Calculated properties

Task: estimate the transition-state theory on rev-vdW-DF2//r²SCAN+rVV10 result for the reaction Hf(OtBu)4 → C16H35HfO4* + H* (by C-H scission; Hf(OtBu)4 = tetrakis(tert-butoxo)hafnium) at a full inhibitor layer of acetic acid (bound by AcOH → C2H3O2* + ½ H2; 7.6 per nm²), less one molecule per cell, on bare (0001) face of ruthenium (1.57 nm² cell, gas at 10 Pa) (remark: not checked against measurements; with estimated vibrations).
Answer: Arrhenius activation energy for reaction from the adsorbed state (250 °C) 1.99 eV, lg(k/s⁻¹) for the reaction starting from the adsorbed state, 250 °C -7.8, log10 of the rate constant of the reverse reaction in s⁻¹ at 250 °C 8.9 and log10 of the reactive sticking probability at 250 °C -23.8

Q: What does LAK on r²SCAN geometries give for an O atom (bonded to 2 In and 1 Ga at 1.85 to 2.09 Å) in amorphous mixed oxide of indium, gallium and zinc in the atomic proportions 4:1:1 (defect-free, quenched sample 4) (remark: such values missed their lab check; a learned potential made the glass)?
A: The ¹⁷O C_Q is 5.53 MHz.

Task: estimate the HSE06 on r²SCAN+rVV10 geometries result for Gd substituting for Hf paired with an O vacancy at the 180° domain wall on (010) in polar orthorhombic (Pca2₁) Hf$_{0.5}$Zr$_{0.5}$O$_2$ (with the tetragonal pattern kept and the polar layers in register, cations ordered in planes that alternate along c, charge +1, defect at (0, 0, 0) and (0.25, -0.25, 0.25) of the non-polar parent's cell, 3-fold O site, one defect per 53 Å² of wall, wall moving with oxygen staying in its cation tetrahedron) (remark: not checked against measurements; the wall slides freely from some places; a well on the path isn't counted; uncorrected for its images' field, which can attract the wall).
Answer: ΔE$_{barrier}$ for the DW to pass the defect, overall, easier direction 0.662 eV and overall barrier to wall passage through the defect, higher-barrier direction 0.793 eV

Q: What does HSE06 ΔSCF on r²SCAN geometries give for a Zn$_{\mathrm{Ga}}$-O$_{\mathrm{N}}$ pair in GaN (gallium nitride) (charge 0, atom: Zn with 3 N at 1.98 Å and 1 O at 2.19 Å, part of the defect) (remark: such values missed their lab check, which had only other elements)?
A: The Zn 2p core-level shift with respect to Zn_Ga in the -1 charge state is 0.93 eV.

Task: estimate the PBEsol on HSE06 geometries result for interstitial H (charge -1; 2.5 Å into the 4H-SiC from the interface at the Si face (0001) of 4H-SiC; nearest its centre are H at 0.0 Å, Si at 1.7 Å and Si at 1.8 Å) in a stack of nitrided SiO2 on the polar faces of 4H-SiC (remark: atoms' shifts narrowly missed their lab check; one small model of the interface).
Answer: defect-induced initial-state Si 2p core-level shift for one atom 1.7 Å from the defect center -0.52 eV, defect-induced Si 2p core-level binding energy shift (initial-state approximation, single atom at 1.8 Å from the defect centre, lower-valued of 2 groups there) -0.54 eV, initial-state contribution to the defect-induced Si 2p binding-energy shift ΔE$_B$ of an individual atom 1.8 Å from the defect center (algebraically higher of 2 distinct shifts at that distance) -0.48 eV, defect-induced initial-state Si 2p core-level shift for one atom 1.9 Å from the defect center -0.46 eV, initial-state ΔBE(C 1s) due to the defect (avg. of 3 atoms, lower ΔBE of 2 site types 2.2 Å from defect center) -0.62 eV and initial-state contribution to the defect-induced C 1s binding-energy shift ΔE$_B$ of an individual atom 2.2 Å from the defect center (algebraically higher of 2 distinct shifts at that distance) -0.57 eV

Q: What does ωB97X-D3(BJ) give for gaseous RhH3⁻ (doublet, anion of: rhodium trihydride)?
A: The harmonic frequency ω_1 (of 6 modes, lowest first) is 296 1/cm, the harmonic frequency ω_2 (of 6 modes, lowest first) is 666 1/cm, the harmonic frequency ω_3 (of 6 modes, lowest first) is 687 1/cm, the harmonic frequency ω_4 (of 6 modes, lowest first) is 1356 1/cm, the harmonic frequency ω_5 (of 6 modes, lowest first) is 1704 1/cm and the harmonic frequency ω_6 (of 6 modes, lowest first) is 2147 1/cm.

Q: What does rev-vdW-DF2 give for the band of the O-H stretch of hydrogen-bonded OH bonded to two Hf (one mode per cell) at the reacting site before the step OH* + CF3COOH → O2CCF3* + H2O on ($\bar{1}$11) facet of monoclinic HfO$_2$ hydroxylated to 2.3 terminal and 2.3 bridging OH sites per nm² (1.3 nm² cell)?
A: The bond length averaged over the stretching bonds is 1.012 Å.

Q: What does r²SCAN+rVV10 + harmonic transition-state theory on rescaled r²SCAN geometries and vibrations give for F$_{\mathrm{i}}$ migration in Ir (iridium) (Fm$\bar{3}$m, #225) (under 1 bar each of HF and H2, as if the solution stayed dilute and no compound formed) (remark: not checked against measurements)?
A: The log10 permeability in atoms/(m·s) at 100 °C is -95.8, the log10 permeability in atoms/(m·s) at 400 °C is -45.0 and the log10 permeability in atoms/(m·s) at 800 °C is -21.4.

Q: What does ωB97M-V//ωB97X-D3(BJ) give for the gas-phase dissociative electron attachment e⁻ + nPrNH2 → NH2CH2CH2⁻ + CH3 (parent molecule: propylamine) (remark: not checked against measurements)?
A: The thermochemical threshold at 0 K is 3.55 eV.

Task: estimate the PBEsol ΔSCF on r²SCAN+rVV10 geometries result for an N atom (bonded to 2 C and Hf, and to 2 Mo of the surface) of intact adsorbed Hf(NMe2)4 on Mo(110)-(2×1) with 0.5 ML of O in threefold hollow sites (coverage 0.89 per nm²) (remark: not checked against measurements; partly dissociated, with a bond stretched by over 18%; at best metastable, as a reacted form is lower).
Answer: binding-energy shift ΔE$_B$ of the N 1s level from that of N bound to 2 C and Hf in gaseous Hf[N(CH3)2]4 after addition of the adsorbate-free surface's work function φ 0.64 eV

Q: What does r²SCAN+rVV10 give for Ga/Nb co-doped tetragonal ZrO$_2$ (P42/nmc) with 3.12% Ga and 3.12% Nb on the cation sites (stress-free, one quasi-random Zr30GaNbO64 cell)?
A: The volume/cation is 33.50 Å3.

Q: What does LC-ωPBE-D3(BJ)/SMD//B3LYP-D4 give for the aqueous cleavage of the Si-O bond of Si(OH)2-O in the ring Si(OH)2O(SiH2O) (a cluster model of strained SiO2) by acid hydrolysis with H3O⁺ (3 further explicit waters, etchant at 1 mol/L, associative path) (remark: this method missed its lab check; probably too high, as the hydronium must stay beside the bond)?
A: The maximum Gibbs energy rise from the reactants or any minimum to a later transition state at 25 °C is 52.3 kJ/mol and the log₁₀(k$_{TST}$/s⁻¹) per bond (25 °C, [etchant] = 1 M) is 3.6.

Task: estimate the DD-PBE0 result for interstitial hydrogen in amorphous indium gallium oxide (In:Ga = 3:1) (180-atom sample no. 4) (remark: a learned potential made the glass; the activation energy is too high, to judge by measurements).
Answer: migration energy for long-range transport measured from the global-minimum site, charge state +1 1.15 eV

Q: What does r²SCAN+rVV10 give for the removal of one surface atom as SiCl(g) on Si(100)-(2×1):H,OH (one OH and one H per dimer, every OH on the same side of the row) after substituting Cl for 2.5 OH per nm² (1.18 nm² cell) (remark: not checked against measurements; an upper bound)?
A: The ΔE$_{removal}$ at the most favorable site found, with any ligands drawn from the surface is 6.23 eV.

Q: What does LC-ωPBE-D3(BJ)/SMD//B3LYP-D4 give for Ga–O bond rupture upon OH⁻ attack on the Ga-silicate model compound Ga(OH)$_2$(H$_2$O)-OSi(OH)$_3$ in aqueous media (3 further explicit waters, etchant at 1 mol/L, hydrolysis) (remark: this method missed its lab check; includes the metal's uptake of water; the metal may hold too few waters; forms with a further bridge, which can be much lower, were left out)?
A: The reactant-complex free energy at 25 °C, referenced to the free reactants is -64.2 kJ/mol, the Gibbs energy of the transition state relative to the separated reactants (Ga-O breaks and 2 H transfers, 25 °C) is -0.6 kJ/mol and the Gibbs free energy of the product complex relative to the separated reactants at 25 °C is -50.2 kJ/mol.

Q: What does r²SCAN+rVV10 give for the etch step *NiF + *F → NiF2(g) (the Ni is an adatom, and takes F from the terrace) on NiAl(110) with 1.1 F per nm² on its terrace (0.92 nm² cell) (remark: not checked against measurements; the saddle may be that of another motion)?
A: The activation energy is 0.01 eV and the reverse activation barrier relative to the adsorbed products is 0.11 eV.

Task: estimate the DFT-LDA result for polar orthorhombic (Pca21) Hf$_{0.5}$Zr$_{0.5}$O$_2$ with Ba on 6.25% of the cation sites and Ta on 12.5% of the cation sites (stress-free, one quasi-random Hf13Zr13Ta4Ba2O64 cell, single domain, axis 1 the long one and 3 along the polarization as counted from fluorite) (remark: not checked against measurements).
Answer: piezoelectric tensor component d$_{33}$ -2.4 pm/V, piezoelectric tensor component d$_{31}$ -2.1 pm/V, piezoelectric tensor component d$_{32}$ -3.7 pm/V, piezoelectric tensor component d$_{15}$ -2.3 pm/V, piezoelectric tensor component d$_{24}$ 7.5 pm/V and effective piezoelectric coefficient d33,f of a clamped film along c -4.47 pm/V

Task: estimate the LAK on r²SCAN geometries result for an O atom (of a hydroxyl; neighbours Zn at 2.08 Å (which has 5 O), Zn at 2.11 Å (4 O), In at 2.19 Å (5 O); H at 0.975 Å; 0.98 Å from the defect) at interstitial H (charge +1; as a hydroxyl; nearest metals Zn at 2.5 Å, Zn at 2.5 Å, In at 2.7 Å, Ga at 3.0 Å and Ga at 3.0 Å) in InGaZnO$_4$ quenched into the amorphous state at 270 K ps⁻¹ (remark: such values missed their lab check; a learned potential made the glass).
Answer: ¹⁷O C_Q -6.25 MHz and quadrupolar asymmetry parameter η$_Q$ 0.44

Q: What does r²SCAN with half a core hole give for a hydroxyl's O at interstitial H (charge +1) in amorphous mixed oxide of indium, gallium and zinc in the atomic proportions 4:2:3 (remark: such values missed their lab check; a learned potential made the glass; some sites aren't minima in HSE06; some sites include a lasting rearrangement of the glass)?
A: The defect-induced shift of the O K-edge XANES centroid for the same atom (mean of 16 sites) is 1.42 eV, the O K-edge absorption centroid shift relative to the same atom without the defect, minimum over 16 sites is 1.15 eV, the defect-induced shift of the O K-edge XAS centroid for the same atom (highest of 16 sites) is 1.90 eV, the 1σ spread in the O K-edge centroid shift across 16 sites is 0.20 eV, the shift in the centre of gravity of the O K-edge absorption with respect to the same atom in the absence of the defect, mean across the 3 sites with 2 In and 1 Zn bonded neighbours is 1.50 eV and the shift in the centre of gravity of the O K-edge absorption with respect to the same atom in the absence of the defect, mean across the 6 sites with 1 In and 2 Zn bonded neighbours is 1.36 eV.

Task: estimate the ωB97M-V/C-PCM//B3LYP-D4 result for the HF + Ge(GeH$_3$)$_3$(SiH$_2$OH) reaction yielding SiH$_2$F(OH) + GeH(GeH$_3$)$_3$ in water (undissociated molecules at 1 mol/L in pure water, no explicit solvent) (remark: checked against only a few measurements).
Answer: free-energy change ΔG from reactants to products at 25 °C -125.3 kJ/mol

Task: estimate the r²SCAN+rVV10 result for the band of the O-H stretch of hydrogen-bonded OH bonded to two Al (one mode per cell) at the reacting site after the step O-HfCl3* + H2O → O-HfCl2(OH)* + HCl (earlier: HfCl4 binds at O-H and loses Cl as HCl) on hydroxylated α-Al$_2$O$_3$(0001) with a bridging OH density of 15.3 nm⁻² (1.4 nm² cell) (remark: such values missed their lab check in r2SCAN+rVV10; the product may have lower forms; rough for a hydrogen-bonded group).
Answer: Morse estimate of the anharmonic vibrational wave number 3475 1/cm

Q: What does RPBE//rev-vdW-DF2 give for RuO4 adsorbed on Ru/Si-terminated CsCl-type RuSi(110) (remark: the same calculation in rev-vdW-DF2 missed its lab check)?
A: The binding energy to the surface (negative if bound) is -3.15 eV and the formation energy, ΔE$_{form}$, using solid Ru, H$_2$O gas and H$_2$ gas as references is 2.83 eV.

Task: estimate the HSE06 on r²SCAN geometries result for a Ga atom (bonded to 4 O; 2.95 Å from the defect) at interstitial H (charge -1; as a hydroxyl; nearest metals Ga at 2.6 Å, Ga at 2.6 Å, Ga at 2.8 Å, Ga at 2.9 Å and Ga at 3.1 Å) in amorphous-phase Ga$_2$O$_3$ (remark: such values missed their lab check; a learned potential made the glass; metals trap two of the electrons, and in HSE06 such forms are almost never as stable as charge +1; includes a lasting rearrangement of the glass; the sign means little, as η is near 1).
Answer: ⁷¹Ga quadrupole coupling C_Q (eQV_zz/h) -24.1 MHz

Q: What does r²SCAN with HSE06 band edges give for Na$_{\mathrm{Li}}$ in rhombohedral lithium niobate (R3c, #161) (remark: the carriers may be the host's own; a charge may not be stable; the host's gap is unsure; the carriers probably lie mostly on the host's atoms)?
A: The E(4+/3+) - E$_{VBM}$ is 0.86 eV and the E$_{CBM}$ - E(4+/3+) is 4.17 eV.

Q: What does r²SCAN+rVV10//rev-vdW-DF2 give for the NH(a) → H(a) + N(a) dissociation step on the Si-terminated CoSi$_2$(111) facet (remark: not checked against measurements; the surface itself rearranges)?
A: The reaction energy for separately adsorbed reactants and products is 0.35 eV.

Task: estimate the HSE06 hybrid DFT result for C$_{\mathrm{i}}$ in 4H-silicon carbide (4H polytype, charge -1, spin 1/2, about Cs symmetry).
Answer: total net spin on carbon atoms 0.85 electrons and total net spin on silicon atoms 0.15 electrons

Q: What does ωB97M-V/SMD//B3LYP-D4 give for the aqueous cleavage of the B-O bond of [B(OH)3-OSiH3]⁻ (a cluster model of borosilicate glass) by H3PO4 (3 further explicit waters, etchant at 1 mol/L, dissociative path) (remark: this method missed its lab check)?
A: The reactant complex (RC) electronic energy relative to infinitely separated reactants is -84.4 kJ/mol, the electronic energy of the first transition state relative to the separated reactants (B-O breaks) is -64.1 kJ/mol, the electronic energy of the intermediate relative to the separated reactants (with the bond broken and nothing in its place) is -98.9 kJ/mol, the second-transition-state electronic energy ΔE measured from the isolated reactants (B–O bond making) is -64.8 kJ/mol and the E$_{elec}$(PC) rel. to isolated reactants is -76.4 kJ/mol.

Q: What does r²SCAN+rVV10 give for an antiparallel bilayer of CdI2-type CaCl2 on InSe with its upper layer shifted 5/6 of the cell's long diagonal from AbbA AcB stacking (sites lettered from the bottom, anions in capitals, strained to a common lattice, AbbA BaC is at 1/3) (remark: not checked against measurements)?
A: The relative energy ΔE referenced to AbbA BaC stacking is 49.74 meV per unit cell, the van der Waals gap (distance between facing atomic planes) is 3.536 Å and the electrostatic potential step Δφ across the slab (vacuum above minus below) is 63.0 mV.

Q: What does r2SCAN meta-GGA give for the bcc Mo(110) / C2/m Al8Mo3(010) junction (listed from the bottom up, matched at 26:2 surface cells, strained by up to 1.5%, each crystal's close-packed rows turned from the last one's by 16°) (remark: this method missed its lab check; an idealized interface; it has moments that may be an artifact)?
A: The W$_{ad}$ (Al$_8$Mo$_3$ on Mo) is 3.81 J m⁻².

Task: estimate the RPBE//rev-vdW-DF2 result for the WOF$_4$ + Si → WOF$_3$ + SiF reaction with all species adsorbed on W(110) (remark: this method puts whole depositions too far uphill).
Answer: reaction energy for separately adsorbed reactants and products -1.31 eV

Task: estimate the HSE06 ΔSCF on r²SCAN geometries result for a Ga atom (with a share of the trapped electrons; neighbours O at 1.88, 1.89 and 1.96 Å; nearest metal Zn at 2.46 Å; 2.29 Å from the defect) at interstitial H (charge -1; as a hydroxyl; nearest metals Ga at 2.3 Å, Zn at 2.3 Å, Zn at 2.4 Å, Zn at 2.6 Å and Zn at 2.7 Å) in amorphous Ga-Zn oxide (Ga:Zn = 1:2) (remark: not checked against measurements; a learned potential made the glass; metals trap two of the electrons, and in HSE06 such forms are almost never as stable as charge +1; includes a lasting rearrangement of the glass; without the cell's charged background, about 0.2 eV higher per unit of positive charge).
Answer: Ga 2p core-level binding energy shift relative to the Ga average in the defect-free film -0.65 eV

Q: What does transition-state theory with Eckart tunneling on ωB97M-V//ωB97X-D3(BJ) (ωB97X-V for some structures) give for the gas-phase protolysis MoF6 + HCOOH → Mo(HCOO)F5 + HF (remark: this method missed its lab check on rates)?
A: The log10 of the ratio of reaction rate to collision rate at 100 °C in the high-pressure limit is -11.1, the log10 of the ratio of reaction rate to collision rate at 200 °C in the high-pressure limit is -9.8, the log10 of the ratio of reaction rate to collision rate at 300 °C in the high-pressure limit is -8.8 and the log10 of the ratio of reaction rate to collision rate at 400 °C in the high-pressure limit is -8.2.